crystal  space group  method  phonon contribution to the electrical resistivity at 300 K, including spin-orbit effects [uOhm cm]  electronic mean free path ℓ at T = 300 K with spin–orbit interaction [nm]
Ir2Os4Hf3Sc3  #164  phonons alone in PBEsol, at 300 K, with spin-orbit coupling  2.86  76.1